DFT results

With HSE06 hybrid DFT, we obtain for the complex formed by an Al dopant on a Hf site and a N dopant on an O site in ordered Hf0.5Zr0.5O2 [No. 7] (polar orthorhombic phase, Hf and Zr in alternate (001) planes, charge +1, spin 1/2, on the O site with 2 Hf and 1 Zr at a mean 2.11 Å, about C1 symmetry, nucleus: Zr with 6 O at 2.03 to 2.22 Å and 1 N at 2.36 Å, 2.36 Å from the atom with the most spin) (remark: the isotropic part lacks core polarization) an axial hyperfine parameter b of ⁹¹Zr (defined by A∥ = a + 2b) of 0.49 MHz.
With DD-PBE0 on HSE06 geometries, we obtain for Ni on Zr's site in monoclinic ZrO2 [P21/c] (charge 0, spin 1, about C1 symmetry, nucleus: Zr with 7 O at 2.05 to 2.28 Å, 3.87 Å from the atom with the most spin) (remark: hardly checked against measurements for such a metal; a lower, rearranged state exists; the isotropic part lacks core polarization) an axial hyperfine parameter b of ⁹¹Zr (defined by A∥ = a + 2b) of 0.18 MHz.